Task: estimate the DFT-LDA result for a two-dimensional structure of Hf4Se3S5 in Cm (2-layer).
Answer: ionization energy 6.05 eV